DFT results

At the r²SCAN level, B in Si(001) under +3% strain exposed to H at Δμ_H = −0.11 eV shows a surface energy (E<sub>surf</sub>) of 0.394 J/m^2, a potential at the clearing threshold of -1.08 eV, an averaged surface stress of 0.143 N/m and a distance from a phase boundary of 0.10 eV.